Calculated properties

Within SCAN+rVV10, a neutral As vacancy in SrRhAs (P63/mmc) (24-atom cell, from the pure elements) (remark: doubtful: it includes the strain energy of another functional's geometry) is found to have a ΔEf of 3.34 eV.

Within DFT (LDA), a neutral Ga interstitial in BaGaAlS4 (P4/nbm) (28-atom cell, from the pure elements) is found to have a ΔEf of 1.77 eV.

Within TM, the neutral Si vacancy in tetragonal Tl₂MgSiTe₄ (I-42m, no. 121) (32-atom supercell, referenced to the pure elements) (remark: doubtful: it includes the strain energy of another functional's geometry) is found to have a ΔEf of 2.44 eV.

A neutral Ir vacancy in IrInO4 (P2/c) (24-atom cell, from the pure elements) was studied in vdW-DF2 (remark: doubtful: it includes the strain energy of another functional's geometry), where its ΔEf equals 5.91 eV.

A neutral Ti antisite on the Pt site (13-fold site) in monoclinic Al₂CuPt₂Ti (P2/m, no. 10) (36-atom supercell, referenced to the pure elements) was studied in DFT-PBEsol, where its ΔEf equals 0.72 eV.

Within DFT-r2SCAN, the neutral Cu vacancy (next to 7 Ag and 5 Cu) in orthorhombic AlCu₅Ag₆ (Amm2, no. 38) (36-atom supercell, referenced to the pure elements) is found to have a ΔEf of 0.66 eV.

The neutral Ag vacancy in tetragonal Cu₂AgSbTe₄ (I-42m, no. 121) (40-atom supercell, referenced to the pure elements) was studied in MS0 (remark: doubtful: it includes the strain energy of another functional's geometry), where its ΔEf equals 0.65 eV.

A neutral Ga vacancy in TiNbGaC (P63mc) (32-atom cell, from the pure elements) was studied in PET-OMat-S (machine-learned potential), where its ΔEf equals 2.69 eV.

Within DFT-r2SCAN, the neutral Br vacancy in orthorhombic Cs₄H₃Br (Pmmm, no. 47) (32-atom supercell, referenced to the pure elements) is found to have a ΔEf of 4.36 eV.

A neutral Pu vacancy in PuPt2 (Fd-3m) (24-atom cell, Pt-rich) was studied in optB88-vdW (remark: doubtful: it includes the strain energy of another functional's geometry), where its ΔEf equals -0.18 eV.

Within DFT-PBEsol, the neutral Cd vacancy (site 1 of 6) in trigonal Cd₆STe₅ (P3m1, no. 156) (36-atom supercell, referenced to the pure elements) is found to have a ΔEf of 2.73 eV.

A neutral Pd-on-In antisite in PdCu2In (P4/mmm) (32-atom cell, from the pure elements) was studied in rev-vdW-DF2 (remark: doubtful: it includes the strain energy of another functional's geometry), where its ΔEf equals -0.27 eV.

Within r2SCAN+D4, the neutral F vacancy (10-fold site) in beta1-ThK₂F₆ (27-atom supercell, referenced to the pure elements) (remark: doubtful: it includes the strain energy of another functional's geometry) is found to have a ΔEf of 6.72 eV.

A neutral Cu antisite on the Au site in orthorhombic Sn₂AuCu₄Ag (Amm2, no. 38) (32-atom supercell, referenced to the pure elements) was studied in r2SCAN+SOC (remark: doubtful: it includes the strain energy of another functional's geometry), where its ΔEf equals 0.22 eV.

A neutral Al vacancy (next to 4 Sb) in InAl3P2Sb2 (P3m1) (32-atom cell, from the pure elements) was studied in PET-OMat-S (machine-learned potential), where its ΔEf equals 2.07 eV.

Within r2SCAN+D3(BJ)-ATM, a neutral P vacancy in BaThP2O8 (C2/c) (48-atom cell, from the pure elements) (remark: doubtful: the cell isn't fully relaxed) is found to have a ΔEf of 12.97 eV.

Within r2SCAN+D4, a neutral Ag antisite on the Cu site in hexagonal CuAgSr₂As₂ (P-6m2, no. 187) (24-atom supercell, referenced to the pure elements) is found to have a ΔEf of -0.14 eV.

Within DFT-PBEsol, a neutral Ga vacancy (site 2 of 3) in Ba4Ga3Ge (Pmm2) (32-atom cell, from the pure elements) is found to have a ΔEf of 1.14 eV.

Within SevenNet-0 (machine-learned potential), the neutral Fe vacancy in hexagonal Ni₃Fe₂Ca (P6/mmm, no. 191) (36-atom supercell, referenced to the pure elements) is found to have a ΔEf of 0.33 eV.

A neutral At-on-Br antisite in GeBrAt (P3m1) (27-atom cell, from the pure elements) was studied in DFT-HSE06 (remark: doubtful: it includes the strain energy of another functional's geometry), where its ΔEf equals 0.23 eV.

Within DFT-PBEsol, a neutral Pd antisite on the Ge site in cubic PdGeTe (P2₁3, no. 198) (24-atom supercell, referenced to the pure elements) is found to have a ΔEf of 1.20 eV.

A neutral Al vacancy (site 1 of 6) in Ir3RhAl6 (P3m1) (30-atom cell, from the pure elements) was studied in DFT-r2SCAN, where its ΔEf equals 3.42 eV.

Within DFT-HSE06, the neutral Ti vacancy (8-fold site) in hexagonal Co₃Ti₅ (P6₃/mcm, no. 193) (32-atom supercell, Co-rich conditions) (remark: doubtful: it includes the strain energy of another functional's geometry) is found to have a ΔEf of 1.34 eV.

The neutral S vacancy (site 6 of 8) in trigonal Zn₃Hg₂Cd₃S₈ (P3m1, no. 156) (48-atom supercell, referenced to the pure elements) was studied in DFT-r2SCAN, where its ΔEf equals 3.86 eV.